First-principles data

DFT-r2SCAN run on GaTeCl (Cmc21) finished: ion-clamped dielectric constant = 5.57
DFT-r2SCAN run on VZnNaO4 (I-4, tetragonal) finished: ion-clamped dielectric constant = 3.06, min ω_opt(Γ) = 128 cm-1, maximum phonon frequency ω_max at Γ (with NAC) = 917 cm-1, average polar-mode frequency ⟨ω⟩ = 206 cm-1
DFT-r2SCAN run on trilithium vanadate (P-43m, cubic) finished: ion-clamped dielectric constant = 3.05, min ω_opt(Γ) = 258 cm-1, maximum phonon frequency ω_max at Γ (with NAC) = 917 cm-1
DFT-r2SCAN run on TiO(SO4) (Cc) finished: ion-clamped dielectric constant = 3.65
DFT-r2SCAN run on scheelite-type strontium molybdate(VI) finished: ion-clamped dielectric constant = 3.46, min ω_opt(Γ) = 96 cm-1, maximum phonon frequency ω_max at Γ (with NAC) = 917 cm-1
DFT-r2SCAN run on lithium zinc antimonide (F-43m, cubic) finished: ion-clamped dielectric constant = 14.78, min ω_opt(Γ) = 177 cm-1, maximum phonon frequency ω_max at Γ (with NAC) = 266 cm-1
DFT-r2SCAN run on NaSn2Br5 (C2/c) finished: ion-clamped dielectric constant = 4.83
DFT-r2SCAN run on dilithium tetrachlorozincate (Pmn2_1, orthorhombic) finished: ion-clamped dielectric constant = 2.62
DFT-r2SCAN run on Pb2ScTaO6 (R3) finished: ion-clamped dielectric constant = 5.72, min ω_opt(Γ) = 50 cm-1, maximum phonon frequency ω_max at Γ (with NAC) = 819 cm-1
DFT-r2SCAN run on Au3NaRb2Sb2 (R-3m, rhombohedral) finished: ion-clamped dielectric constant = 9.56
DFT-r2SCAN run on Ga2Na2S3 (C2/m, monoclinic) finished: ion-clamped dielectric constant = 4.82, min ω_opt(Γ) = 79 cm-1, maximum phonon frequency ω_max at Γ (with NAC) = 365 cm-1
DFT-PBEsol run on Sn2Li3Cl7 (Cm, monoclinic) finished: ion-clamped dielectric constant = 4.38, min ω_opt(Γ) = 23 cm-1, maximum phonon frequency ω_max at Γ (with NAC) = 394 cm-1, average polar-mode frequency ⟨ω⟩ = 37 cm-1
DFT-r2SCAN run on Ca(N3)2 (Ccce) finished: ion-clamped dielectric constant = 2.89, min ω_opt(Γ) = 70 cm-1, maximum phonon frequency ω_max at Γ (with NAC) = 2282 cm-1
DFT-r2SCAN run on NaAlF4 (Cmcm) finished: ion-clamped dielectric constant = 1.83, lowest optic-mode frequency ω_opt,min = 21 cm-1, maximum phonon frequency ω_max at Γ (with NAC) = 752 cm-1
DFT-r2SCAN run on demicheleite-(Cl) (BiSCl) (Pnma) finished: ion-clamped dielectric constant = 8.08
DFT-r2SCAN run on BiCa2TlTe4 (Cmmm, orthorhombic) finished: ion-clamped dielectric constant = 14.54